HISS run on monoclinic NbTeBr3 (space group P2/c), neutral vacancy on the Te sublattice, simulation box of 40 atoms finished: theoretical largest gap near E_F = 1.868 eV, theoretical E_gap (HOMO-LUMO) = 1.868 eV